Relaxed structures from a DFT study of the reaction Mo(PhMe)2* → Mo(cyclo[C(CH2)CHCHCHCHCH])(PhMe)* + H* on Mo(110) precovered with 9.1 O per nm²

They can include metastable forms and reference structures, such as a clean host or a free molecule. Learned potentials proposed many of the starting structures, and made any amorphous part.

A slab (Mo100O16), relaxed in rev-vdW-DF2 with the first 50 atoms held:
116
Lattice="13.6343 0 0 -4.5448 12.8545 0 0 0 27.5" pbc="T T F"
Mo 0 0 6
Mo 2.727 0 6
Mo 5.454 0 6
Mo 8.181 0 6
Mo 10.907 0 6
Mo -0.909 2.571 6
Mo 1.818 2.571 6
Mo 4.545 2.571 6
Mo 7.272 2.571 6
Mo 9.998 2.571 6
Mo -1.818 5.142 6
Mo 0.909 5.142 6
Mo 3.636 5.142 6
Mo 6.363 5.142 6
Mo 9.089 5.142 6
Mo -2.727 7.713 6
Mo 0 7.713 6
Mo 2.727 7.713 6
Mo 5.454 7.713 6
Mo 8.181 7.713 6
Mo -3.636 10.284 6
Mo -0.909 10.284 6
Mo 1.818 10.284 6
Mo 4.545 10.284 6
Mo 7.272 10.284 6
Mo 0.909 1.286 8.226
Mo 3.636 1.286 8.226
Mo 6.363 1.286 8.226
Mo 9.089 1.286 8.226
Mo 11.816 1.286 8.226
Mo 0 3.856 8.226
Mo 2.727 3.856 8.226
Mo 5.454 3.856 8.226
Mo 8.181 3.856 8.226
Mo 10.907 3.856 8.226
Mo -0.909 6.427 8.226
Mo 1.818 6.427 8.226
Mo 4.545 6.427 8.226
Mo 7.272 6.427 8.226
Mo 9.999 6.427 8.226
Mo -1.818 8.998 8.226
Mo 0.909 8.998 8.226
Mo 3.636 8.998 8.226
Mo 6.363 8.998 8.226
Mo 9.089 8.998 8.226
Mo -2.727 11.569 8.226
Mo 0 11.569 8.226
Mo 2.727 11.569 8.226
Mo 5.454 11.569 8.226
Mo 8.181 11.569 8.226
Mo 1.782 2.558 10.441
Mo 8.173 7.734 10.436
Mo 7.278 10.298 10.45
Mo 9.987 10.299 10.398
Mo -1.837 12.853 10.386
Mo 10.908 0.003 10.459
Mo 13.616 0 10.454
Mo 4.518 2.575 10.471
Mo 7.268 2.581 10.489
Mo 10.015 2.558 10.462
Mo 12.709 2.584 10.48
Mo -1.801 5.126 10.472
Mo 9.102 5.148 10.464
Mo 0.883 5.153 10.471
Mo 3.605 5.158 10.45
Mo 6.345 5.158 10.482
Mo 0.017 7.706 10.49
Mo 2.701 7.73 10.479
Mo 5.445 7.743 10.463
Mo 10.903 7.719 10.458
Mo -0.915 10.278 10.454
Mo 1.831 10.289 10.485
Mo 4.534 10.308 10.476
Mo 0.896 12.85 10.457
Mo 3.648 12.85 10.468
Mo 0.986 1.235 12.575
Mo 2.688 3.909 12.571
Mo 9.975 6.427 12.591
Mo 6.296 8.974 12.628
Mo 9.044 8.956 12.648
Mo -1.918 9.062 12.583
Mo 8.237 11.491 12.591
Mo -2.742 11.59 12.557
Mo -0.113 11.65 12.577
Mo 11.844 1.244 12.714
Mo 3.64 1.319 12.654
Mo 9.096 1.293 12.707
Mo 6.332 1.377 12.66
Mo 8.113 3.834 12.664
Mo 10.832 3.844 12.718
Mo 5.373 3.971 12.735
Mo 7.273 6.389 12.725
Mo -0.947 6.463 12.715
Mo 4.514 6.534 12.67
Mo 0.828 9.047 12.728
Mo 3.585 9.034 12.74
Mo 5.486 11.57 12.721
Mo 0.106 3.853 12.792
Mo 1.829 6.469 12.762
Mo 2.66 11.729 12.767
O -0.27 2.186 13.826
O 3.887 4.948 13.826
O 11.243 5.482 13.837
O 1.203 10.79 13.812
O 7.743 2.214 13.872
O 10.521 2.237 13.884
O 4.955 2.276 13.855
O 6.854 4.766 13.91
O 0.417 5.511 13.896
O 5.915 7.375 13.86
O 8.707 7.377 13.86
O 2.197 8.12 13.907
O -0.683 8.181 13.854
O 4.999 9.907 13.863
O 7.004 12.387 13.864
O 4.102 12.495 13.891
